First-principles data

Within PBEsol (partly with r²SCAN force constants) + T-matrix and Boltzmann transport, S at the P position in GaP (charge +1, no free-carrier scattering, 1e20 defects/cm³, 300 K, relaxation-time approximation) (remark: the same calculation in r2SCAN missed its lab check on dopants that give free carriers; the defect's scattering is probably a little low) is found to have a frequency below which phonons carry 50% of the heat of 1.8 THz and a Λph at 50% cumulative κph of 690 nm.